Formula & System & Functional & Remark & Result \\
\hline
Ta on Ni's site in amorphous Ni50Zr50 & mean over sites & PBEsol on r2SCAN geometries & not checked against measurements; a learned potential made the glass; only 2 sites gave a value & substitution energy relative to bulk Ta and bulk Ni 1.79 eV \\
Sn on W's site in amorphous W36Si14N50 & mean over sites & r2SCAN meta-GGA & not checked against measurements; a learned potential made the glass; the glass settled further at some sites & substitution energy relative to bulk Sn and bulk W 1.57 eV \\
In_Ru in a-Ru$_{72}$B$_{28}$ & site-averaged & RPBE on r2SCAN geometries & not checked against measurements; a learned potential made the glass & substitution energy relative to bulk In and bulk Ru 0.85 eV \\
single Nb-for-W substitution in the uppermost atomic plane of W(100) & - & RPBE on rescaled rev-vdW-DF2 geometries & the same calculation in rev-vdW-DF2 missed its lab check on pure metals & E$_f$(Nb_W) with respect to solid Nb and W -0.87 eV; ΔE$_{seg}$ (this site minus the equivalent site at 4.6 Å depth) -0.69 eV \\